Simulation summary

Formula & Case & Functional & Remark & O 1s binding energy relative to the average for oxygen in the defect-free film [eV] \\
\hline
amorphous Ga-Zn-O with Ga:Zn = 2:1 & O atom (of a hydroxyl; neighbours Ga at 1.92 Å (which has 4 O), Zn at 2.04 Å (4 O), Zn at 2.43 Å (5 O); H at 0.992 Å; 0.99 Å from the defect) at interstitial H (charge -1; as a hydroxyl; nearest metals Zn at 2.3 Å, Ga at 2.4 Å, Ga at 2.5 Å, Ga at 2.7 Å and Ga at 2.8 Å) & r2SCAN ΔSCF & a learned potential made the glass; metals trap two of the electrons; includes a lasting rearrangement of the glass; without the cell's charged background, about 0.2 eV higher per unit of positive charge & 1.15 \\
amorphous InGaZnO4 generated with a cooling rate of 3 K/ps & O atom (neighbours Ga at 1.83 Å (which has 4 O), Zn at 2.11 Å (5 O), In at 2.24 Å (6 O), In at 2.33 Å (6 O)), defect-free, quenched sample 6 & HSE06 ΔSCF on r2SCAN geometries & not checked against measurements; a learned potential made the glass & -0.05 \\